Simulation summary

Q: What does rev-vdW-DF2 give for an ordered monolayer of the thiol C18H38S (R-SH → RS* + H*, R = octadecyl, H* on a surface anion) on bare m-WO3(001) surface (remark: this kind of calculation missed its lab check; at one density or more, protons moved, so the layer isn't quite the equation's product)?
A: The energetically most favourable coverage on a per-molecule basis, of 1.84 and 3.69 is 3.69 molecules/nm².

Task: estimate the optB88-vdW on rev-vdW-DF2 geometries result for an ordered monolayer of the thiol C7H8S (R-SH → RS* + ½ H2, R = benzyl) on bare Cu(111) surface (remark: this kind of calculation missed its lab check; without the metal adatoms that real thiolates bind).
Answer: surface coverage that minimizes the energy per molecule (out of 3.64, 4.55 and 5.21) 4.55 molecules/nm²

Q: What does BEEF-vdW on rev-vdW-DF2 geometries give for an ordered monolayer of the alkyne C14H26 (R-C≡CH → RCC* + ½ H2, R = dodecyl) on bare Ru(0001) (remark: this kind of calculation missed its lab check)?
A: The surface coverage that minimizes the energy per molecule (out of 3.97, 4.54 and 5.29) is 5.29 molecules/nm².

Q: What does rev-vdW-DF2 give for an ordered monolayer of the amine C12H27N (R-NH2 → RNH2*, R = dodecyl) on bare m-HfO2(-111) surface (remark: this kind of calculation missed its lab check)?
A: The energetically most favourable coverage on a per-molecule basis, of 2.29 and 4.58 is 2.29 molecules/nm².

Q: What does optB88-vdW on rev-vdW-DF2 geometries give for an ordered monolayer of the thiol C11H24S (R-SH → RS* + ½ H2, R = undecyl) on bare W(110) surface (remark: this kind of calculation missed its lab check)?
A: The surface coverage that minimizes the energy per molecule (out of 3.54, 4.04 and 4.72) is 3.54 molecules/nm².

Q: What does optB88-vdW on rev-vdW-DF2 geometries give for an ordered monolayer of the silanetriol C8H20O3Si (O-H* + R-Si(OH)3 → O-Si(OH)2R* + H2O, R = octyl) on hydroxylated α-Al2O3(0001) (15.3 bridging OH/nm²) (remark: this kind of calculation missed its lab check; the silanes aren't cross-linked)?
A: The energetically most favourable coverage on a per-molecule basis, of 3.41 and 5.11 is 3.41 molecules/nm².

Q: What does BEEF-vdW on rev-vdW-DF2 geometries give for an ordered monolayer of the silanetriol C6H8O3Si (O-H* + R-Si(OH)3 → O-Si(OH)2R* + H2O, R = phenyl) on (0001) plane of low quartz (α-SiO2) with a silanol number of 9.7 OH/nm² (all geminal) (remark: this kind of calculation missed its lab check; the silanes aren't cross-linked; at one density or more, includes a rearrangement of the surface)?
A: The energetically most favourable coverage on a per-molecule basis, of 3.25 and 4.87 is 3.25 molecules/nm².

Q: What does optB88-vdW on rev-vdW-DF2 geometries give for an ordered monolayer of the carboxylic acid C19H38O2 (R-COOH → RCOO* + ½ H2, R = octadecyl) on bare Mo(110) surface (remark: this kind of calculation missed its lab check; at one density or more, a carboxylate has bent over, and binds through its carbon too)?
A: The surface coverage that minimizes the energy per molecule (out of 3.58, 4.09 and 4.77) is 3.58 molecules/nm².

Task: estimate the rev-vdW-DF2 result for an ordered monolayer of the phosphonic acid C2H7O3P (R-PO(OH)2 → RPO3H* + ½ H2, R = ethyl) on bare Co(0001) surface (remark: this kind of calculation missed its lab check).
Answer: surface coverage that minimizes the energy per molecule (out of 3.17, 3.81 and 4.76) 4.76 molecules/nm²

Task: estimate the rev-vdW-DF2 result for an ordered monolayer of the phosphonic acid C18H39O3P (R-PO(OH)2 → RPO3H* + H*, R = octadecyl, H* on a surface anion) on clean Cu2O(111) surface (remark: this kind of calculation missed its lab check; a non-stoichiometric surface may be more stable; at one density or more, not every molecule is bonded to the surface; at one density or more, protons moved, so the layer isn't quite the equation's product; at one density or more, includes a rearrangement of the surface).
Answer: energetically most favourable coverage on a per-molecule basis, of 3.23 and 4.84 3.23 molecules/nm²

Task: estimate the r2SCAN+rVV10 on rev-vdW-DF2 geometries result for an ordered monolayer of the sulfonic acid C18H38O3S (R-SO3H → RSO3* + H*, R = octadecyl, H* on a surface anion) on TiO2 (anatase, (101) surface, no adsorbates) (remark: this kind of calculation missed its lab check).
Answer: surface coverage that minimizes the energy per molecule (out of 2.58, 3.45 and 5.17) 2.58 molecules/nm²

Task: estimate the optB88-vdW on rev-vdW-DF2 geometries result for an ordered monolayer of the thiol C11H24OS (R-SH → RS* + ½ H2, R = 11-hydroxyundecyl) on clean TiN(100) surface (remark: this kind of calculation missed its lab check).
Answer: surface coverage that minimizes the energy per molecule (out of 3.2, 3.74 and 4.48) 4.48 molecules/nm²